DFT results

Within DD-r2SCAN, Ag on Hf's site in monoclinic HfO2 [P21/c] (net spin 0 μB at charge +1 and 1 μB at charge 0) (remark: one charge is never the lowest (negative U); the carrier changes its orbital on the way; one vibration describes it poorly; the host also self-traps holes; from an extrapolated curve; such barriers missed their lab check, and real ones can be far lower) is found to have a classical hole trapping barrier from configuration-coordinate potential energy curves, defect charge 0 before capture of 0.37 eV.